DFT results

BEEF-vdW against the same structure relaxed again gives hexagonal CaCdSn [P-62m] (compare: structure) a ΔE(BEEF-vdW) vs. the trial's reported lower-lying structure of 2 meV per atom.